DFT-r2SCAN predicts that a random fcc Au0.75Pd0.25 alloy has an average Bader charge of Au of -0.02 e and an average Bader charge of Pd of 0.07 e. DFT-r2SCAN gives the disordered fcc Ag₀.₂₅Au₀.₇₅ alloy an average Bader charge of Au of -0.08 e and an average Bader charge of Ag of 0.24 e.